DFT results

According to DFT (PBEsol), orthorhombic In1 Li1 Nb1 Te4 Tl1 (space group I222, orthorhombic) has a mean atomic volume of 30.4 Å^3/atom.
According to HSE06 hybrid DFT, monoclinic Al1 Ga1 In2 Se4 (space group Cm, monoclinic) has a lattice parameter along the a axis of 6.367 angstrom, a cell length b of 12.73 angstrom, a lattice constant c of 6.396 angstrom, a D$_{calc}$ of 4.716 g cm⁻³, an average nearest-neighbor distance of 2.550 angstrom and a lattice angle β of the conventional cell of 119.2 degrees.
According to r2SCAN meta-GGA, tetragonal As3 Ga5 P2 (space group I-4m2, tetragonal) has a D$_{calc}$ of 4.859 g cm⁻³, an average nearest-neighbor distance of 2.410 angstrom, a lattice parameter along the a axis of 3.948 angstrom, a lattice constant c of 27.86 angstrom and a mean bond length between the Ga site and its 4 nearest neighbours of 2.416 angstrom.
According to r²SCAN+rVV10+SOC, orthorhombic Ge4 S3 Se2 Sr1 (space group Immm, orthorhombic) has a hole effective mass m$_{h}$* harmonically averaged over directions of 0.096 m₀.
At the HSE06 hybrid DFT level, trigonal Ge7 Si1 Sn4 (space group P3m1, trigonal) shows a formation energy of 0.12 eV per atom.
According to HSE06 hybrid DFT, ZrWSe2Te2 (space group P-6m2) has a DOS within ~0.2 eV of E$_{F}$ of 0.504 states/eV per atom.
According to HSE12s, hexagonal Al1 C2 Ti5 (space group P-6m2, hexagonal) has a DOS within ~0.2 eV of E$_{F}$ of 0.279 states/eV per atom.
At the vdW-DF-C09 level, cubic Au1 Ba4 (space group Pm-3m, cubic) shows a mean atomic volume of 49.1 Å^3/atom.
At the DFT-LDA level, tetragonal Ba1 Co1 Ni1 P2 (space group I-4m2, tetragonal) shows a DOS within ~0.2 eV of E$_{F}$ of 0.892 states/eV per atom and a maximum local spin moment of 0.000 Bohr magnetons.
According to HSEsol, triclinic Br1 Hg1 I2 (space group P1, triclinic) has a calculated bandgap energy of 2.80 eV.
According to MACE-MPA-0+D3(BJ) (machine-learned potential), monoclinic Bi1 Br4 Sb3 Te4 (space group Cm, monoclinic) has a formation energy of -0.51 eV per atom.
At the DFT (PBEsol) level, monoclinic As1 Ca2 I2 Mg2 P1 (space group P2/m, monoclinic) shows a mean atomic volume of 27.1 Å^3/atom.